Simulation summary

| Compound | Case | Functional | Remark | Result |
|---|---|---|---|---|
| hydroxylated monoclinic HfO2(-111) with 2.3 terminal OH, 2.3 bridging OH and 2.3 H2O per nm² | reaction O-H* + Zr(NMe2)4 → O-Zr(NMe2)3* + HNMe2 (first ligand exchange), 1.31 nm² cell | r2SCAN+rVV10 | not checked against measurements; includes a rearrangement after desorption; other bonds change too | product desorption energy -0.12 eV |
| Si0.5Ge0.5(100) with each Si–Ge dimer capped by OH at Si and H at Ge, alternating sides along the row | etch step (*Ge)2(*GeH)Si(OH) + HF(g) + H2O(g) → (*Ge)(*GeH)SiF(OH) + *GeH + H2O(g) (HF breaking the Si-Ge back bond, with H2O as the proton's relay), at the Si that starts bonded to O at 1.66, Ge at 2.39, Ge at 2.39 and Ge at 2.46 Å, whose 2.39 Å bond breaks, 1.22 nm² cell | RPBE//r2SCAN+rVV10 | not checked against measurements; a better way to the gas may need less; one random arrangement of the alloy | desorption energy of the gas-phase product 0.20 eV |